monoclinic AgInSTe in Cc, (010) surface plane, film thickness 13.0 Å
functional: r2SCAN
ionization potential: 5.7 eV

Cs2CdGeTe4 in I-42m, (100) surface, 4.5 Å film
functional: r2SCAN+D3(BJ)
electron affinity χ: 3.5 eV

monoclinic Pd5S2 in C2/c
functional: HSE06
calculated bandgap energy: 0.0 eV

trigonal Mg3Cd3S4Te2 in P3m1, neutral vacancy on the Cd sublattice (next to 1 S and 3 Te), vs. pure elements, 48 atoms/cell
functional: r2SCAN
remark: doubtful
formation enthalpy: 2.1 eV

monoclinic Pb3SSe2 in P2_1/m, (100) surface plane, film thickness 14.8 Å
functional: r2SCAN+rVV10
ionization potential: 5.0 eV

tetragonal YAg2Si2 in I4/mmm, neutral interstitial Si, vs. pure elements, 25 atoms/cell
functional: PET-OMat-S (machine-learned potential)
formation enthalpy: 3.1 eV

monoclinic ordered In0.75Ga0.25As in Cm, Al atom occupying a Ga lattice site (site 1 of 2), on 1 of 6 sublattice sites
functional: r2SCAN+rVV10
remark: doubtful: it includes the strain energy of another functional's geometry
ΔE_sub: -0.4 eV

tetragonal BaYPt2 in P4/mmm, (110) surface plane, film thickness 7.5 Å
functional: HSE06
work function: 2.6 eV

monoclinic GaAlPSb in Cm, (010) surface plane, film thickness 4.1 Å
functional: PBEsol
ionization potential: 5.4 eV

cubic RhCoZnGa in F-43m, neutral Ga-on-Rh antisite defect, 32 atoms/cell
functional: LDA
mean density of states in a window of roughly ±0.4 eV centred on EF: 0.481 states/eV per atom

La2Pd4InAl3 in C222, Zn substituting for Al (5-fold site), 1 in 9
functional: r2SCAN
ΔE_sub: 0.6 eV

Mg3Ag12Al in P4/mmm, neutral Al interstitial, 32-atom cell
functional: r2SCAN
largest atomic shift in the host crystal: 0.864 angstrom

Ga4AlAsSb4 in Cm, neutral Sb-on-Ga antisite (site 2 of 4), 30-atom cell
functional: HSE12s
calculated width of the largest electronic gap close to EF: 0.438 eV

trigonal GaAlSeS in P3m1, 2D form, 1L nanosheet
functional: LDA
remark: doubtful
electron affinity χ: 3.6 eV

rhombohedral SrGeF6 in R-3m
functional: LDA
remark: doubtful: it includes the strain energy of another functional's geometry
enthalpy of formation: -3.3 eV/atom

Y2Pt2In3 in C2/m, (001) surface, 20.3 Å film
functional: r2SCAN+SOC
remark: doubtful: it includes the strain energy of another functional's geometry
surface formation energy: 1.1 J m⁻²

orthorhombic In3AlP2Sb2 in Cmm2, Sn atom occupying a Sb lattice site, on 1 of 8 sublattice sites
functional: HSE06
remark: doubtful: the cell isn't fully relaxed
ΔE_sub: 1.3 eV

monoclinic CrCo5 in C2/m, (100) surface plane, film thickness 7.3 Å
functional: MACE-MPA-0 (machine-learned potential)
surface formation energy: 2.6 J m⁻²

zinc blende GaP, Pd atom occupying a Ga lattice site, on 1 of 27 sublattice sites
functional: HLE16
remark: doubtful: the moment doesn't fit the electron count, so bands are partly filled on this k-mesh
total spin magnetic moment of the cell: 1.247 μ_B
largest atomic spin magnetic moment: 0.326 μ_B

SiC in Cm, B substituting for C (site 3 of 7), 7.14% B
functional: HSE06
mean density of states in a window of roughly ±0.4 eV centred on EF: 0.023 states/eV per atom

tetragonal W5Mo in P4/mmm, (110) surface plane, film thickness 4.5 Å
functional: PET-OMAD-S (machine-learned potential)
surface formation energy: 3.3 J m⁻²

EuCdSn in P63mc, (10-10) surface, 16.9 Å film
functional: HSE06
calculated bandgap energy: 0.0 eV

orthorhombic YbCeSe3 in Cmcm, (110) surface plane, film thickness 3.8 Å
functional: PBEsol
mean distance to the closest neighbouring atom: 2.756 angstrom
slab thickness between the outermost nuclei: 2.664 angstrom
minimum atomic pair distance r_min: 2.736 angstrom

tetragonal Nb3Au2 in I4/mmm, La atom occupying a Nb lattice site (next to 5 Au and 9 Nb), on 1 of 15 sublattice sites
functional: vdW-DF3-opt1
remark: doubtful: it includes the strain energy of another functional's geometry
ΔE_sub: 1.1 eV

tetragonal YPd2Zn4 in P4_2/mnm, (100) surface plane, film thickness 11.0 Å
functional: r2SCAN+D3(BJ)-ATM
mean density of states in a window of roughly ±0.2 eV centred on EF: 0.444 states/eV per atom

Cs2AuCdO in P21/m
functional: r2SCAN+D3(BJ)
cell volume per atom: 30 A^3/atom

MnHfF6 in Fm-3m, neutral Hf interstitial, 32-atom cell
functional: r2SCAN
largest atomic shift in the host crystal: 0.261 angstrom

trigonal La2Pt3PdSn2 in P3m1, neutral vacancy on the La sublattice (8-fold site), 32 atoms/cell
functional: HSE06
mean density of states in a window of roughly ±0.4 eV centred on EF: 0.436 states/eV per atom

monoclinic Ti6O7 in C2/m
functional: HSE06
mean density of states in a window of roughly ±0.4 eV centred on EF: 0.190 states/eV per atom

scheelite-type ErVO4, (001) surface plane, film thickness 11.0 Å
functional: HSE06
largest atomic spin magnetic moment: 2.960 μ_B

tetragonal CuHg2BS4 in I-4, (100) surface plane, film thickness 5.4 Å
functional: HSE06
electron affinity χ: 3.2 eV

cubic Fr2RbLuF6 in Fm-3m, (110) surface plane, film thickness 6.8 Å
functional: HISS
electron affinity χ: 1.3 eV